Calculated properties

* SnCaO3 (space group #148): Boltzmann equation in r²SCAN+rVV10 fraction of the phonon thermal conductivity carried by interband tunneling at 300 K (r2SCAN BTE) 2.18 %, max-to-min anisotropy ratio of the phonon thermal conductivity at 300 K from r²SCAN BTE calculations 1.44, lowest directional κL at 300 K (r2SCAN, phonon BTE) 10.16 W m⁻¹ K⁻¹, mean relative phonon linewidth at 300 K (BTE, r2SCAN) 1.44 %, lattice thermal conductivity (κxx + κyy + κzz)/3 at 300 K (r2SCAN, BTE) 13.14 W m⁻¹ K⁻¹, direction-averaged lattice thermal conductivity κL for 20 nm grains at 300 K from dispersion-corrected r2SCAN 4.26 W m⁻¹ K⁻¹; vs experiment: SnCaO3 (Pnma): thermal conductivity 0.03 W/(cm K), or 3 W/(m K) (337.4 K, specimen density 5.08 g/cm3, 0.57% water absorption, second run)
* HfMoSb4 (space group Cm): Boltzmann equation in r²SCAN fraction of the phonon thermal conductivity carried by interband tunneling at 300 K (r2SCAN BTE) 0.69 %, mode-averaged phonon linewidth normalized by frequency at 300 K with the r2SCAN meta-GGA 0.6 %
* ZnBeSi2P4 (space group #82): Boltzmann equation in r²SCAN fraction of the phonon thermal conductivity carried by interband tunneling at 300 K (r2SCAN BTE) 0.17 %, max-to-min anisotropy ratio of the phonon thermal conductivity at 300 K from r²SCAN BTE calculations 1.08, minimum over directions of the r2SCAN lattice thermal conductivity (LTC) at 300 K 37.65 W m⁻¹ K⁻¹, mean relative phonon linewidth at 300 K (BTE, r2SCAN) 0.37 %, lattice thermal conductivity (κxx + κyy + κzz)/3 at 300 K (r2SCAN, BTE) 39.59 W m⁻¹ K⁻¹
* Bi2BaO4 (space group #12): Boltzmann equation in r²SCAN+rVV10 fraction of the phonon thermal conductivity carried by interband tunneling at 300 K (r2SCAN BTE) 13.05 %, max-to-min anisotropy ratio of the phonon thermal conductivity at 300 K from r²SCAN BTE calculations 5.52, κ_lat along the lowest-conductivity axis (T = 300 K, r2SCAN+rVV10) 0.91 W m⁻¹ K⁻¹, mean relative phonon linewidth at 300 K (dispersion-corrected r2SCAN) 3.6 %, lattice thermal conductivity (κxx + κyy + κzz)/3 at 300 K (r2SCAN, BTE) 2.43 W m⁻¹ K⁻¹